Computed values

| compound | symmetry | system | theory | work function [eV] |
|---|---|---|---|---|
| YRhAu2 | I4/mmm | (100) surface, 4.0 Å film | r2SCAN+SOC | 3.70 |
| hexagonal Hf2Zr7 | P-62m | (10-10) facet, 22.4 Å film | HSE12s | 4.27 |
| orthorhombic Ti3AuAl2 | Cmmm | (100) facet, 5.8 Å film | HSE06 | 4.02 |
| NaCd4As3 | R-3m | (11-20) surface, 11.1 Å film | SOGGA | 4.40 |
| rhombohedral PtNiF2 | R-3m | (11-20) facet, 4.2 Å film | r2SCAN+rVV10 | 4.45 |
| tetragonal BaCuAs | I4_1md | (100) facet, 11.0 Å film | r²SCAN | 3.00 |
| tetragonal MnAuAg | I4mm | (110) facet, 11.8 Å film | r2SCAN+rVV10 | 4.53 |
| TiSi2-type RuAl2 | - | (100) facet, 8.2 Å film | PBEsol | 4.63 |